{"compound": "WGe2", "space_group": "Pnma", "system": "(100) surface, 9.5 Å film", "method": "PET-OMat-S (machine-learned potential)", "surface energy [J/m²]": 1.51}
{"compound": "Ni₃Pt", "space_group": "I4/mmm, #139", "method": "HSE06", "net magnetic moment [μB per atom]": 0.76, "experiment": "Ni0.75Pt0.25 (alloy): saturation moment per atom = 0.44 μB"}
{"compound": "CoYb₃", "space_group": "Pnma, #62", "system": "(100) face, 7.1 Å thick", "method": "r2SCAN+rVV10", "work function [eV]": 2.68}
{"compound": "PtMg₂Ca", "space_group": "Pnma, #62", "method": "r²SCAN", "density of states within about 0.4 eV of the Fermi level [states/eV per atom]": 0.458}
{"compound": "Zn₄AgNi", "space_group": "C2/m, #12", "system": "(100) face, 17.2 Å thick", "method": "HSE06", "remark": "doubtful: it includes the strain energy of another functional's geometry", "surface energy [J/m²]": 0.89}
{"compound": "Ag₅Pd₂La₄", "space_group": "P2/m, #10", "system": "(001) face, 8.9 Å thick", "method": "HISS", "work function [eV]": 3.70}
{"compound": "Nb3VN4", "space_group": "P3m1", "system": "(11-20) surface, 4.7 Å film", "method": "HSE06", "theoretical band gap [eV]": 0.45}
{"compound": "Cu₂Pt₃Mo", "space_group": "P4/mmm, #123", "system": "(110) face, 11.7 Å thick", "method": "vdW-DF", "density of states within about 0.2 eV of the Fermi level [states/eV per atom]": 0.821}
{"compound": "Ba2PtPdGa6", "space_group": "R-3m", "method": "MACE-MPA-0 (machine-learned potential)", "shear modulus (Hill average) [GPa]": 13.52, "Young's modulus (Hill average) [GPa]": 37.83, "elastic constant C11 [GPa]": 86.54, "elastic constant C12 [GPa]": 50.90, "elastic constant C13 [GPa]": 45.75, "elastic constant C33 [GPa]": 106.1}
{"compound": "Ta₂SiGe", "space_group": "Pmm2, #25", "system": "neutral vacancy on the Si sublattice, 32-atom simulation cell", "method": "PBEsol", "density of states within about 0.4 eV of the Fermi level [states/eV per atom]": 0.479}
{"compound": "Pd₂CaSb", "space_group": "Pnma, #62", "system": "(110) face, 7.8 Å thick", "method": "SCAN+rVV10", "work function [eV]": 4.25}
{"compound": "Pt9ZnSn2", "space_group": "P4/mmm", "system": "Bi substituting for Sn, 1 in 8", "method": "r²SCAN", "lattice constant a [Å]": 3.990, "lattice constant c [Å]": 11.97, "mean distance from the doped site to its 12 nearest neighbours [Å]": 2.896, "change in volume per atom [%]": 0.673}